Simulation summary

decomposition of surface-bound CH<sub>3</sub>CH<sub>2</sub>OH to surface-bound CH<sub>3</sub>CH<sub>2</sub>O and H on Mo(110) with 1.7 coadsorbed C<sub>6</sub>H<sub>6</sub> per nm², 1.75 nm² surface supercell by rev-vdW-DF2 (remark: this method missed its lab check on clean surfaces' barriers) => activation energy from the adsorbed reactant 0.12 eV, reverse E<sub>a</sub> relative to isolated adsorbed products 1.79 eV
reaction Al(acac)(CH3)2* → Al(acac)(CH3)* + CH3* on Al/Cu-terminated θ-CuAl2(101), acac: acetylacetonate by optB88-vdW//rev-vdW-DF2 (remark: the same calculation in rev-vdW-DF2 missed its lab check) => activation energy from the adsorbed reactant 0.73 eV, E<sub>a</sub>,app (from the gas-phase reactant) -0.58 eV
reaction AlH2(Cp)* → AlH(Cp)* + H* on Al-terminated Ni2Al3(10-11) by RPBE//rev-vdW-DF2 (remark: an adsorbate's ring lies on the surface, and has nearly left its metal; the top lies below the separated reactants or products) => activation energy from the adsorbed reactant -0.15 eV
the reaction Rh(acac)(CO)2* → Rh(CO)2* + acac* on Rh(111) precovered with 6.4 CH3 per nm², 1.57 nm² cell, acac: acetylacetonate by rev-vdW-DF2 (remark: this method missed its lab check on clean surfaces' barriers; DFT didn't follow the whole path) => activation energy from the adsorbed reactant 2.80 eV, transition-state destabilization relative to the clean surface, both energies referenced to the gas (positive = less stable) 2.60 eV
*HCOOH → *HCOO + *H over Pt(111) by RPBE//rev-vdW-DF2 => activation energy from the adsorbed reactant 0.61 eV, E<sub>a</sub>,app (from the gas-phase reactant) 0.65 eV
dissociation of adsorbed SiIN(CH<sub>3</sub>)<sub>2</sub> to adsorbed N(CH<sub>3</sub>)<sub>2</sub> and SiI on Si-terminated HfSi(210) (lattice constants b < c < a) by optB88-vdW//rev-vdW-DF2 (remark: the same calculation in rev-vdW-DF2 missed its lab check) => activation energy from the adsorbed reactant 0.82 eV
reaction hfac* → CHC(CF3)O* + CF3CO* on Ir(100), hfac: hexafluoroacetylacetonate by RPBE//rev-vdW-DF2 => activation energy from the adsorbed reactant 0.50 eV
the reaction Hf(HI)NI3* → HfNI3* + HI* on Hf/N-terminated HfN(100) by r²SCAN+rVV10//rev-vdW-DF2 (remark: the same calculation in rev-vdW-DF2 missed its lab check; freeing the products takes more than this barrier; only an estimate, as no saddle converged; a reactant or product has no intact minimum) => activation energy from the adsorbed reactant 0.32 eV
the reaction Ta(CO)3* → Ta(CO)2* + CO* on N-terminated ε-TaN(10-11) by optB88-vdW//rev-vdW-DF2 (remark: the same calculation in rev-vdW-DF2 missed its lab check) => activation energy from the adsorbed reactant 0.36 eV
reaction Ni(tmeda)Cl2* → NiCl2* + tmeda* on Al/Ni-terminated NiAl(110) precovered with 3.0 CH3CH(CH2)CH3 per nm², 1.64 nm² cell, tmeda: tetramethylethylenediamine by r²SCAN+rVV10//rev-vdW-DF2 (remark: the same calculation in rev-vdW-DF2 missed its lab check on clean surfaces' barriers; the path may rise further; only an estimate, as no saddle converged; may be bound too weakly, as this method favours another spin) => activation energy from the adsorbed reactant 0.38 eV
reaction NiCp(NO)* → Ni(cyclo[CCHCHCHCH])(NO)* + H* on Si-terminated NiSi2(111) precovered with 7.8 Cl per nm², 1.15 nm² surface supercell by RPBE//rev-vdW-DF2 (remark: an adsorbed state may be short-lived; the surface itself rearranges; the layer rearranges into a higher form than its reference, and a lower one may exist; the reactant is unbound in this method, so this means little) => activation energy from the adsorbed reactant 3.72 eV
reaction RuCp2* → Ru(Cp)* + (Cp)* on Ru(10-15) precovered with 8.9 O per nm², 1.69 nm² surface supercell by rev-vdW-DF2 (remark: this method missed its lab check on clean surfaces' barriers; the layer rearranges into a higher form than its reference, and a lower one may exist; an adsorbate's ring lies on the surface, and has nearly left its metal; the layer has a lower arrangement that the search missed; the search may have missed a lower arrangement of the layer) => activation energy from the adsorbed reactant 0.47 eV
the reaction RuCp2* → Ru(Cp)* + (Cp)* on Al-terminated RuAl(100) precovered with 6.2 CH3 per nm², 1.61 nm² cell by RPBE//rev-vdW-DF2 (remark: the saddle has no imaginary mode on a rigid slab; a lower path may have been missed; DFT didn't follow the whole path; the reactant is unbound in this method, so this means little) => activation energy from the adsorbed reactant 2.60 eV
SiH<sub>3</sub>N(CH<sub>3</sub>)<sub>2</sub>(ads) → SiH<sub>2</sub>N(CH<sub>3</sub>)<sub>2</sub>(ads) + H(ads) on NbSi<sub>2</sub>(10-12) (Si termination, Si precoverage 13.7 nm⁻²), 1.53 nm² surface supercell by rev-vdW-DF2 (remark: this method missed its lab check on clean surfaces' barriers; the surface itself rearranges; the layer has a lower arrangement that the search missed; the barrier may be too high, as the path starts above the reactants' lowest state) => activation energy from the adsorbed reactant 0.90 eV
reaction Ni(CH2CHCH2)(Cp)* → Ni(CH2CHCH2)* + (Cp)* on Ni/Si-terminated NiSi(111) precovered with 2.6 N(CH3)2 per nm², 1.16 nm² surface supercell by r²SCAN+rVV10//rev-vdW-DF2 (remark: the same calculation in rev-vdW-DF2 missed its lab check on clean surfaces' barriers; the layer rearranges into a higher form than its reference, and a lower one may exist; the barrier may be too high, as the path starts above the reactants' lowest state) => activation energy from the adsorbed reactant 0.89 eV
the reaction Mo(PF3)* → Mo* + PF3* on Mo/Si-terminated tetragonal MoSi2(110) by rev-vdW-DF2 (remark: this method missed its lab check; a ligand is bound by another atom than usual; the saddle has no imaginary mode on a rigid slab) => activation energy from the adsorbed reactant 0.19 eV
breakup of surface-bound SiBrCl into an adsorbed SiBr fragment and one chlorine adatom on the scandium/silicon-terminated (010) face of ScSi (c the shortest axis, b the longest) by rev-vdW-DF2 (remark: this method missed its lab check; the barrier may be far too high, as the path may not begin at the reactant's lowest pose; the saddle is mainly another motion than the bond's breaking) => activation energy from the adsorbed reactant 0.63 eV
dissociation step Mo(NH₃)(CO)₄(ad) → Mo(CO)₄(ad) + NH₃(ad) on β-Mo₂N(001) with mixed Mo/N termination by r²SCAN+rVV10//rev-vdW-DF2 (remark: the same calculation in rev-vdW-DF2 missed its lab check; only an estimate, as no saddle converged) => activation energy from the adsorbed reactant 0.58 eV
reaction SiH3N(CH3)2* → SiH2N(CH3)2* + H* on Si-terminated IrSi(011) (axes b < a < c) precovered with 3.8 N(CH3)2 per nm², 1.57 nm² surface supercell by r²SCAN+rVV10//rev-vdW-DF2 (remark: the same calculation in rev-vdW-DF2 missed its lab check on clean surfaces' barriers; the layer rearranges into a higher form than its reference, and a lower one may exist; it may split as it lands) => activation energy from the adsorbed reactant 0.36 eV
reaction ScCp2Cl* → ScCpCl* + (Cp)* on Al/Sc-terminated Al3Sc(111) precovered with 2.5 (Cp) per nm², 2.03 nm² surface supercell by rev-vdW-DF2 (remark: this method missed its lab check on clean surfaces' barriers; an adsorbed state may be short-lived; the path may rise further; a lower path may have been missed; only an estimate, as no saddle converged; DFT didn't follow the whole path) => activation energy from the adsorbed reactant 1.34 eV
bond scission step AlCl₃* → AlCl₂* + Cl* on the Al/Rh-terminated (110) facet of RhAl at an initial coverage of 11.9 F* per nm², cell cross-section 1.01 nm^2 by optB88-vdW//rev-vdW-DF2 (remark: the same calculation in rev-vdW-DF2 missed its lab check on clean surfaces' barriers; the surface itself rearranges; the layer rearranges into a lower form than its reference; an adsorbed state may be short-lived; it may split as it lands; counts from the reactant's rearranged layer; may include a further rebuilding of the surface) => activation energy from the adsorbed reactant 0.05 eV
the reaction HCN* → CH* + N* on Si-terminated tetragonal WSi2(112) precovered with 14.5 Si per nm², 1.24 nm² cell by optB88-vdW//rev-vdW-DF2 (remark: the same calculation in rev-vdW-DF2 missed its lab check on clean surfaces' barriers; an adsorbed state may be short-lived; the surface itself rearranges; the search may have missed a lower arrangement of the layer) => activation energy from the adsorbed reactant 0.11 eV
reaction Pt(CH3)2(CO)2* → Pt(CH3)2(CO)* + CO* on Si-terminated PtSi(011) (axes b < a < c) precovered with 17.7 Pt per nm², 1.58 nm² surface supercell by rev-vdW-DF2 (remark: this method missed its lab check on clean surfaces' barriers; an adsorbed state may be short-lived; it may split as it lands) => activation energy from the adsorbed reactant 0.10 eV
SiH<sub>3</sub>N(CH<sub>3</sub>)<sub>2</sub>* splitting into N(CH<sub>3</sub>)<sub>2</sub>* and SiH<sub>3</sub>* on the (111) facet of C54-TiSi<sub>2</sub>, Si-terminated, with 17.6 Ti per nm² preadsorbed, 1.36 nm² surface supercell by rev-vdW-DF2 (remark: this method missed its lab check on clean surfaces' barriers; the program warned about an electronic state; an adsorbed state may be short-lived; it may split as it lands) => activation energy from the adsorbed reactant 0.18 eV